DFT results

The (11-20) surface plane of CaYPt4In2 intermetallic (space group P-6m2) (4.5 Å thick film) was studied in HSE12 (remark: doubtful: it includes the strain energy of another functional's geometry), where its surface energy equals 1.17 J/m².